First-principles data

Formula  Space group  Functional  Hole conductivity effective mass (directional harmonic mean) [m0]
Sr2ZrSnO6  P4/mmm  LDA  1.323